Formula	Symmetry	System	Method	Result
RuGaF6	R-3	-	r²SCAN	largest spin moment on one atom 0.734 μB
half-Heusler HfRhAs	No. 216	-	r²SCAN	shear modulus (Hill average) 61.93 GPa; Young's modulus (Hill average) 165.4 GPa; elastic constant C11 228.7 GPa; elastic constant C12 137.2 GPa; elastic constant C44 75.87 GPa; Poisson's ratio (Hill average) 0.336
rutile vanadium dioxide(110) slab	No. 136	9.6-Å-thick slab	MACE-MPA-0 (machine-learned potential)	surface energy 0.57 J/m2
Co4Pt3Pd2Ni	P4/mmm	-	MACE-MPA-0 (machine-learned potential)	elastic constant C44 121.4 GPa; Poisson's ratio (Hill average) 0.304; longitudinal speed of sound in a polycrystal 4.933 km/s; transverse speed of sound in a polycrystal 2.618 km/s; elastic Debye temperature 366.1 K